Simulation summary

r2SCAN+D3(BJ) gives Sc$_2$BiAsO$_6$ in R3m an electron effective mass m* of 0.68 m_e.